Calculated properties

crystal; space group; system; theory; result
lanthanum platinum silicide La₂PtSi₂; Cmcm; -; r²SCAN; cell volume per atom 23.8 Å³/atom
La-Co compound LaCo₃; P6₃/mmc; double counting: fixed, kelvin: 600; PBEsol+DMFT at 600 K with a fixed double counting; spectral weight on magnetic ions normalised to the total at the poorer edge of the DMFT energy gap, assigned 0 if there is no gap or a broad band sets it 0.0 %